{"formula": "cubic gallium(III) antimonide", "sg": "#216", "case": "CTB on (111), rotational twin, periodic images 36 Å apart", "xc": "HSE06 on r²SCAN geometries", "remark": "not checked against measurements", "theoretical bandgap of the fault-free crystal [eV]": 0.764}